- CoNi (R3̄m): LAK (remark: doubtful: it includes the strain energy of another functional's geometry) formation energy from the elements 0.05 eV atom⁻¹